crystal  space group  functional  result
Cs2NaAsO4  P21/m, no. 11  DFT-r2SCAN  conduction-band Fröhlich electron–phonon coupling constant 3.39; conduction-band polaron binding energy 112 meV; effective mass of the electron polaron 0.87 m0; Fröhlich coupling constant α for holes 13.6; average ħω_LO 32 meV
MgSb2O6  P42/mnm, no. 136  DFT-r2SCAN  conduction-band Fröhlich electron–phonon coupling constant 1.20; conduction-band polaron binding energy 95 meV; effective mass of the electron polaron 0.38 m0; Fröhlich coupling constant α for holes 2.70; hole-polaron binding energy E_b 220 meV; polaron-renormalised hole mass 2.7 m0
YSiS3  P21/c  DFT-r2SCAN  conduction-band Fröhlich electron–phonon coupling constant 3.24; conduction-band polaron binding energy 105 meV; effective mass of the electron polaron 4.9 m0; Fröhlich coupling constant α for holes 2.20; hole-polaron binding energy E_b 71 meV; polaron-renormalised hole mass 1.9 m0
zinc indium aluminum telluride ZnInAlTe4  I-4, no. 82  r2SCAN+rVV10 and r2SCAN  conduction-band Fröhlich electron–phonon coupling constant 0.431; conduction-band polaron binding energy 10 meV; effective mass of the electron polaron 0.33 m0; Fröhlich coupling constant α for holes 0.529; hole-polaron binding energy E_b 13 meV; polaron-renormalised hole mass 0.51 m0